Calculated properties

compound; system; theory; mag. moment on the Si (atomic spheres, 54.51 fs) [Bohr magnetons]; mag. moment on the Si (atomic spheres, 66.34 fs) [Bohr magnetons]; mag. moment on the Si (atomic spheres, 84.5 fs) [Bohr magnetons]; mag. moment on the Si (atomic spheres, 110.65 fs) [Bohr magnetons]
Si(111), with one F on each top Si atom; recoil ejection of Si from the surface, kick along the outward normal to the Si atom, which has 4 Si-Si bonds to the surface and lies 2.36 Å below the highest atom, 1.15 nm² cell at 0 K, one trajectory after a recoil of 13.01 eV; r2SCAN molecular dynamics; 0.30; 0.40; 0.45; 0.51